Computed values

[r²SCAN+D3(BJ)] NaLiMgTe2 [P3m1, No. 156]: electron band mass = 0.21 mₑ
[r2SCAN] BaCdW2O8 [I-4m2, No. 119]: electron band mass = 1.04 mₑ